Calculated properties

Calculations on SrCaSiO4 in P21/c with DFT-r2SCAN yield an E_form of -3.29 eV/atom. Calculations on the (105) surface of Co2IrPt2 in I4/mmm (slab: large) with DFT-r2SCAN yield an adsorption energy E_ads of O at the r2SCAN level of -0.16 eV. Calculations on Ca16CeSi7O32 in Pm with PBE0 yield a theoretical energy band gap of 5.03 eV. With DD-r2SCANH with spin-orbit coupling, we obtain for triclinic HfTl₄S₄ in P1̄, No. 2 a theoretical energy band gap of 2.15 eV. With DFT-r2SCAN, we obtain for the (0001) surface of rhombohedral Ta₃In₂S₆ in R32, No. 155 (remark: on (0001), next to In and S) a r²SCAN barrier height Eb for dissociative chemisorption of gaseous H₂ of 2.02 eV and a DFT-r2SCAN transition-state energy for bond cleavage in H₂ of 2.02 eV. With DFT-r2SCAN, we obtain for rhombohedral Mg₂₂ScY₃Ca₃ in R3m, No. 160 an E_form of -0.05 eV/atom. With DFT-r2SCAN, we obtain for monoclinic V₅O₉ in C2/m, No. 12 an E_form of -2.58 eV/atom. Experiment gives V5O9 (P-1) a formation enthalpy of -3380.4 kJ/mol, or -2.5025 eV/atom (298 K). With r2SCAN+rVV10, we obtain for Cs2AgTaTeS3 in Cc an E_form of -1.14 eV/atom.